First-principles data

cubic Ta₃Ru (Fm3̄m, #225) by r2SCAN meta-GGA => E_form -0.24 eV/atom
AlN (F-43m), temperature: 300, grain: 20 by Boltzmann equation in PBEsol => average lattice thermal conductivity at 300 K from the Boltzmann transport equation (PBEsol) 288.79 W/(m·K), smallest eigenvalue of κ_lat (PBEsol, phonon BTE, T = 300 K) 288.79 W/(m·K), lattice thermal conductivity anisotropy κ_max/κ_min at 300 K (PBEsol, BTE) 1.00, average phonon linewidth-to-frequency ratio at 300 K from the Boltzmann transport equation with PBEsol 0.19 %, fraction of lattice thermal conductivity due to wave-like tunneling at 300 K from the Boltzmann transport equation with PBEsol 0.52 %, average lattice thermal conductivity for a grain size of 20 nm at 300 K (BTE, PBEsol) 38.14 W/(m·K); vs expt.: AlN (P63mc): thermal conductivity 285 W/(m K) (300 K)
orthorhombic cadmium diarsenide (Aea2, #41) by r2SCAN+rVV10 => V/N 27.0 Å³/atom
tetragonal Tl₄PdI₆ (P4/mnc, #128), (101) surface by r2SCAN+rVV10 => VBM depth below vacuum 5.17 eV
hexagonal Zr₁₀Al₉C₁₆ (P6₃/mmc, #194) by DFT (PBEsol) => V/N 12.1 Å³/atom
PtSiS (Pbca) by HSE06 hybrid DFT => computed minimum direct band gap 1.94 eV, density 8.66 g cm⁻³, energy relative to competing phases 32 meV atom⁻¹
AlTe (R3m) by r2SCAN+rVV10 => E_form -0.44 eV/atom
tetragonal TiNb₂C₃ (I4₁/amd, #141) by r2SCAN with the coupling to phonons => γ (r2SCAN, with SOC correction if any) 7.08 mJ/(mol K²)
monoclinic titanium monoxide, (201̄) surface by r2SCAN meta-GGA => γ_surf 1.39 J/m2
tetragonal Zn₂SnGe₂As₂Se (P4̄m2, #115), temperature: 300 by Boltzmann equation in PET-MAD, on a structure that the potential relaxed and DFT didn't => relative coherence contribution to the lattice thermal conductivity at 300 K (BTE, machine-learned potential) 0.53 %, 4ph share of the total scattering rate of heat-carrying phonons at 300 K (phonon BTE with an ML potential) 11.1 %, phonon mean free path at 50% cumulative lattice thermal conductivity at 300 K (BTE, machine-learning potential) 139.7 nm, lattice thermal conductivity along the a axis at 300 K from the Boltzmann transport equation with a machine learning interatomic potential 17.36 W/(m·K), MLIP-BTE κl ∥ b at 300 K 17.36 W/(m·K), c-axis lattice thermal conductivity at 300 K from the Boltzmann transport equation with a machine-learned potential 12.52 W/(m·K)
rhombohedral tin selenide (R3m, #160), (123̄2) surface by r2SCAN meta-GGA => γ_surf 0.20 J/m2
rhombohedral Ti₆Be₂BC₆ (R3̄m, #166) by r2SCAN meta-GGA => r2SCAN electron-phonon resistivity at 300 K in the lowest-resistivity direction 16.23 uOhm cm, resistivity ratio of the least conductive to the most conductive direction at the r2SCAN level 1.70, Ziman resistivity ρe-ph at T = 77 K (r²SCAN) 0.63 uOhm cm, temperature coefficient of the phonon-limited resistivity at 300 K in r2SCAN 0.560 % per K, electron transport lifetime τtr at 300 K (Drude model, r2SCAN) 26.6 fs, ħω_p (r²SCAN) 3.13 eV
cubic Ru₂ZrSi (Fm3̄m, #225), temperature: 300 by Boltzmann equation in r2SCAN => r²SCAN-calculated mean κph at 300 K 16.2 W/(m·K), lattice thermal conductivity along the least conductive direction at 300 K (BTE, r2SCAN) 16.15 W/(m·K), ratio of largest to smallest principal lattice thermal conductivity at 300 K from the phonon Boltzmann equation at the r²SCAN level 1.00, r2SCAN BTE mode-averaged phonon linewidth normalized by frequency at 300 K 0.59 %, fractional contribution of intermode tunnelling to κph at T = 300 K from the phonon Boltzmann equation in r2SCAN 1.20 %
orthorhombic BaZn₂As₂ (Pnma, #62), wavelength: 850, thickness: 1500, diameter: 30, bias: 3, gap: HSE06, bands: hse06 by HSE06, with r2SCAN's spin-orbit correction => computed photodiode band gap 0.63 eV
C14 Laves phase KAu₂ by r2SCAN meta-GGA => electrical resistivity of a square nanowire 8 nm wide at 300 K (r2SCAN) 28.1 uOhm cm
rhombohedral SrErS₂ (R3̄m, #166) by r2SCAN meta-GGA (remark: 4f moments left out) => net spin moment 0.00 μB/atom
orthorhombic TlAgAlOF₅ (Imma, #74) by r2SCAN+rVV10 => E_form -2.44 eV/atom
trigonal BaBi₆O (P3̄m1, #164) by HSE06, intrinsic part, bands filled at 300 K => spin Hall conductivity σSH from the HSE06 hybrid functional 457 ħ/e S/cm, collinear spin Hall conductivity from HSE06 with spins parallel to the spin current 307 ħ/e S/cm
triclinic BeCd₂ZnAs₈ (P1, #1) by r2SCAN+rVV10 => modulus of rigidity 30 GPa, Young's modulus of elasticity 77 GPa
orthorhombic IrGaSi (Aea2, #41) by r2SCAN meta-GGA => modulus of rigidity 101 GPa, Young's modulus of elasticity 255 GPa
Sc5CN4 (I4/m) by r2SCAN meta-GGA => net spin moment 0.00 μB/atom
ZnH2 (Cmce) by rev-vdW-DF2 => density 3.85 g cm⁻³
CuCoO₂ delafossite, element: O, hole: whole by r2SCAN meta-GGA => ΔE (1st peak − 1st inflection point) 0.5 eV
orthorhombic CaPtSn₂O₆ (Cmmm, #65), temperature: 300 by Boltzmann equation in r2SCAN => r2SCAN BTE mode-averaged phonon linewidth normalized by frequency at 300 K 1.20 %, fractional contribution of intermode tunnelling to κph at T = 300 K from the phonon Boltzmann equation in r2SCAN 1.00 %